First-principles data

RPBE//rev-vdW-DF2 gives the transfer of one hydrogen atom from NH3* to the surface, leaving NH2*, on Ru(0001) initially covered with 1.9 Cp rings/nm² (1.59 nm² surface supercell) an E_a from the adsorbed reactant of 1.15 eV and an activation barrier for the back reaction starting from separately adsorbed products of 1.35 eV. scalar-relativistic Hartree-Fock gives an isolated pair of neutral Ni and Y atoms (lowest electronic state found, head-on collision, by centre-of-mass energy) (remark: not checked against measurements) a r_min(E = 10 eV) of 1.579 Å, a r_min(E = 30 eV) of 1.279 Å, a r_min(E = 100 eV) of 1.015 Å, a r_min(E = 300 eV) of 0.801 Å, a r_min(E = 1000 eV) of 0.597 Å and a r_min(E = 3000 eV) of 0.4159 Å. DD-RSH-CAM predicts that a Sb-on-B substitution in cubic boron phosphide has a r_min(Sb–P), charge state q = 0 of 2.36 Å and a Sb off-site displacement, q = 0 of 0.25 Å. r2SCAN predicts that bcc Mo(111) slab with one F adsorbate atom per surface supercell (slab cell with in-plane area A = 155 Å^2) has a d_Mo-F (mean, added atom–substrate bonds) of 1.88 Å. HSE06 gives hydrogen interstitial near the interface between monoclinic HfO2(001) and amorphous SiO2 (site in a-SiO2 at 0.9 Å from interface no. 1, bound to 1 O in the +1 state and to 1 Si in the -1 state) (remark: one site in one model; one charge is only metastable; the H stays a proton, with its electrons on the stack's own atoms; this method missed its lab check; includes rebonding) a vertical 0→+1 transition level above the VBM of monoclinic HfO2 of 1.54 eV, an E_relax after vertical transition (0 → +1) of 4.37 eV and a configuration-coordinate difference ΔQ between the +1 and 0 charge states of 13.6 amu^½ Å. PBEsol on r²SCAN+rVV10 geometries gives a TiO2/HfO2 superlattice (rutile phase, (100) stacking) (1 and 1 cation planes in turn, stress-free, space group Cmm2, the ideal rutile cell's axes) (remark: not checked against measurements) a mean Z*_aa(Hf) of 6.05 e, an average Born effective charge of Hf along the b axis of 6.05 e, an avg. Hf Born effective charge (BEC, cc component) of 6.20 e, a mean Z*_aa(Ti) of 5.34 e, an average Born effective charge of Ti along the b axis of 5.34 e and an avg. Ti Born effective charge (BEC, cc component) of 6.05 e. HSE06 on r²SCAN geometries predicts that an O atom (bonded to 4 Ga; 2.91 Å from the defect) at interstitial H (charge +1; as a hydroxyl; nearest metals Ga at 2.3 Å, Ga at 2.6 Å, Ga at 2.7 Å, Ga at 2.8 Å and Ga at 2.9 Å) in a-Ga2O3 (remark: such values missed their lab check; a learned potential made the glass; includes a lasting rearrangement of the glass) has a ¹⁷O quadrupolar coupling constant C_Q of 2.04 MHz. r²SCAN on r²SCAN+rVV10 geometries gives an interstitial O at the 180° domain wall on (010) in polar orthorhombic (Pca21) HfO2 (unflipped tetragonal distortion, zero polar-layer shift across the wall, q = -2, defect at x = 0, y = 0, z = 0.5 of the nonpolar parent cell, areal density 1/(53 Å²) on the wall) (remark: not checked against measurements; the defect partly reverses its neighbours; the defect changes its form as the wall passes; uncorrected for its images' field, which can attract the wall) an abs(ΔE) between the two domains of 0.001 eV.